Calculated properties

EAM (force field) predicts that the (010) surface of Fe5PtPdNi3 (space group Amm2) (7.2 Å film) has a surface energy of 1.91 J/m2.
SevenNet-0 (machine-learned potential) predicts that the CoAuCu4Sn6(100) surface (space group No. 12) (6.2 Å thick) has a surface energy of 0.77 J/m2.
mBEEF gives the Cd2HgSe2Te(010) surface (space group No. 44) (11.1 Å thick) (remark: doubtful: it includes the strain energy of another functional's geometry) a surface energy of 0.23 J/m2.
PET-OMat-S (machine-learned potential) gives the NbAu2Ag(110) surface (space group No. 123) (4.1 Å thick) a surface energy of 1.28 J/m2.
HSE06 predicts that the (100) surface of W2IrRh (space group I4/mmm) (3.9 Å film) (remark: doubtful: it includes the strain energy of another functional's geometry) has a surface energy of 3.33 J/m2.
HSEsol+SOC gives the (100) surface of HgS (space group P42/mnm) (14.3 Å film) (remark: doubtful: it includes the strain energy of another functional's geometry) a surface energy of 0.15 J/m2.
PBEsol gives the (11-20) surface of TlCdAsBr6 (space group P312) (6.9 Å film) a surface energy of 0.10 J/m2.
r2SCAN gives the Ca2RhAl3(10-10) surface (space group No. 194) (4.8 Å thick) a surface energy of 0.97 J/m2.
PBEsol predicts that the CdHg3ZnTe5(11-20) surface (space group No. 160) (6.8 Å thick) has a surface energy of 0.22 J/m2.
r2SCAN gives the InGaAl2P2Sb2(010) surface (space group No. 8) (10.4 Å thick) a surface energy of 0.46 J/m2.
HSE06 gives the CrAl3(0001) surface (space group No. 194) (6.8 Å thick) (remark: doubtful: it includes the strain energy of another functional's geometry) a surface energy of 0.98 J/m2.
PBEsol gives the Ba5Ga(110) surface (space group No. 123) (5.8 Å thick) a surface energy of 0.38 J/m2.
PBEsol predicts that the SrBeAsH(11-20) surface (space group No. 156) (7.9 Å thick) has a surface energy of 0.89 J/m2.
r2SCAN+D3(BJ) predicts that the Cs2NaVO4(010) surface (space group No. 11) (6.1 Å thick) (remark: doubtful: it includes the strain energy of another functional's geometry) has a surface energy of 0.40 J/m2.
r2SCAN predicts that the (001) surface of CaIrO3 (space group Pnma) (10.5 Å film) has a surface energy of 1.64 J/m2.
HSE06 gives the CdZn2Se2Te(11-20) surface (space group No. 156) (4.2 Å thick) a surface energy of 0.22 J/m2.
HISS predicts that the (10-10) surface of Ca3MnGa3Ge2 (space group P-62m) (6.0 Å film) (remark: doubtful: it includes the strain energy of another functional's geometry) has a surface energy of 1.03 J/m2.
mBEEF gives the K2PtSb2(100) surface (space group No. 63) (13.8 Å thick) (remark: doubtful: it includes the strain energy of another functional's geometry) a surface energy of 0.18 J/m2.
PET-OMat-S (machine-learned potential) predicts that the (311) surface of L12 Fe3Pt (space group Pm-3m) (5.5 Å film) has a surface energy of 2.22 J/m2.
r2SCAN+D3(BJ) predicts that the Zr6AlAs2(10-10) surface (space group No. 189) (12.7 Å thick) has a surface energy of 2.05 J/m2.
PBEsol gives the (11-20) surface of Mn2Fe4Co (space group R3m) (3.6 Å film) (remark: doubtful) a surface energy of 3.11 J/m2.
HSE06 predicts that the (110) surface of NbCu2Zn3 (space group P4/mmm) (6.0 Å film) (remark: doubtful: it includes the strain energy of another functional's geometry) has a surface energy of 1.66 J/m2.
PBEsol predicts that the (111) surface of CoCu2 (space group Fm-3m) (12.5 Å film) has a surface energy of 1.20 J/m2.
PBEsol gives the (110) surface of RhCu8 (space group I4/mmm) (16.1 Å film) a surface energy of 1.85 J/m2.